Simulation summary

PET-OMat-S (machine-learned potential) predicts that Co6Pt2FeNi (Amm2) has a volume per atom of 12 Å³ per atom.

r²SCAN predicts that trigonal ordered HfZrCSe0.5S0.5 (P3m1, No. 156) (P3m1 ordering, 5% unlike pairs) has a volume per atom of 16 Å³ per atom.